Computed values

ZnTiNb2O8 (C2/c) by HSE06 hybrid DFT -> theoretical lowest direct bandgap 4.58 eV